Compound	Space group	Case	Method	Remark	Calculated band gap [eV]	experiment
HfSn2Te6	P-3m1	-	HSE06+D3(BJ)	-	0.0	-
Y4C2SSe	P-6m2	-	HSE12	doubtful	0.8	-
Rh3NiAl4	P4/mmm	-	HSE06	-	0.0	-
ordered In0.5Al0.5N	R3m	+0.8% biaxial strain in the (10-10) plane	DD-RSH-CAM	-	2.0	In0.5Al0.5N (alloy, wurtzite, P63mc): optical gap = 2.56 eV (film, sputtered on sapphire, degenerate n-type 10^20-10^21 cm-3, Burstein-Moss shifted)
CrIrAu2	P4/mmm	-	WC	-	0.0	-
NaCl-type BaO	-	+1.5% shear strain between [001] and [110]	MGGAC	-	2.5	unstrained BaO (Fm-3m): band gap = 4.2 eV (single crystal)
MgY4Se7	Cm	-	HSE06	-	1.4	-
Ta4GaAlC2	P-6m2	-	PBEsol	-	0.0	-